Compound; Symmetry; System; Method; Remark; Result
PtS3SeSn; No. 8; -; r²SCAN+D3(BJ); without LO-TO splitting; maximum zone-center phonon frequency (no LO-TO splitting) 334 cm-1
HfO8Si2Sn; No. 10; -; HSE06+BSE; -; "ground-state direct-exciton binding energy 0.534 eV; n at 589 nm including e–h interaction 1.950"
K2Li2O4Pt; No. 12; +1% axial strain in the [001] direction; DFT-PBEsol; -; lowest optical-branch frequency at the BZ center (negative for an imaginary mode) 84.60 cm-1
InTa3; No. 123; -; r²SCAN+SOC; -; mean atomic volume 18.7 Å^3/atom